Simulation summary

In2O2ClBr (space group Pmm2) | HSE06@PBE | calculated bandgap energy 3.15 eV
ordered Sb₂Se₂.₅S₀.₅ (space group Pmn2₁, no. 31) | PBE+D3(BJ) | formation enthalpy -0.28 eV atom⁻¹
BaSbCl (space group Cc, no. 9) | PET-OMat-S+D3(BJ) (machine-learned potential) | cell volume per atom 36.7 Å^3/atom
beta-Ge₃N₄(0001) surface, slab thickness = 7.7 Å | PBE0@PBE | CBM depth below vacuum 4.36 eV